Calculated properties

crystal, space group, method, remark, mean electron effective mass [m_e]
ordered Cs2AuP0.5As0.5, Amm2, r2SCAN, -, 0.42
Ca3Al3Si2TaO14, P321, BEEF-vdW, doubtful, 2.04
MgAl2Se2S2, P2, PBEsol, -, 0.27
CaPtH4, Immm, OFR2, -, 0.25